willemite-II Si3N4 [I-43d]
functional: HSEsol
calculated band gap: 5.40 eV
measured: Si3N4 (amorphous): band gap 5.0 eV (approximate value)

tetragonal Rb3KH2F2 [I4/mmm, no. 139], neutral Rb vacancy defect (next to 4 F and 2 H), 32-atom supercell
functional: HSEsol
calculated widest gap near the Fermi level: 4.314 eV
calculated gap between filled and empty levels: 0.000 eV
largest spin moment on one atom: 0.175 μB